Task: estimate the r2SCAN meta-GGA result for a Ga<sub>Si</sub>-H<sub>i</sub> pair in 4H-SiC in P6<sub>3</sub>mc, no. 186 (4H polytype, charge 0, on the Si site with 4 C at 1.89 to 1.90 Å) (remark: such values missed their lab check).
Answer: initial-state contribution to the C 1s XPS binding-energy shift from the pristine crystal, averaged over 2 atoms 3.2 Å from the defect centre 0.08 eV, initial-state Si 2p BE shift vs. pristine bulk (one atom, 3.3 Å from defect center) -0.07 eV, initial-state contribution to the Si 2p XPS binding-energy shift from the pristine crystal, averaged over 2 atoms 3.4 Å from the defect centre -0.11 eV, initial-state contribution to the Si 2p XPS binding-energy shift from the pristine crystal, averaged over 2 atoms 3.6 Å from the defect centre -0.08 eV and initial-state C 1s BE shift vs. pristine bulk (one atom, 5.1 Å from defect center) -0.11 eV

Task: estimate the r2SCAN meta-GGA result for As on C's site next to Mg on C's site in C in Fd-3m (charge -1) (remark: such values missed their lab check; one k-point can split like atoms by about 0.3 eV).
Answer: initial-state contribution to the C 1s XPS binding-energy shift from the pristine crystal, averaged over 3 atoms 2.0 Å from the defect centre -3.68 eV, initial-state contribution to the C 1s XPS binding-energy shift from the pristine crystal, averaged over 3 atoms 2.5 Å from the defect centre -1.49 eV, initial-state contribution to the C 1s XPS binding-energy shift from the pristine crystal, averaged over 2 atoms 2.6 Å from the defect centre -0.99 eV, initial-state contribution to the C 1s XPS binding-energy shift from the pristine crystal, averaged over 3 atoms 2.8 Å from the defect centre -0.38 eV, initial-state contribution to the C 1s XPS binding-energy shift from the pristine crystal, averaged over 2 atoms 2.9 Å from the defect centre -0.71 eV and initial-state contribution to the C 1s XPS binding-energy shift from the pristine crystal, averaged over 3 atoms 3.2 Å from the defect centre -0.20 eV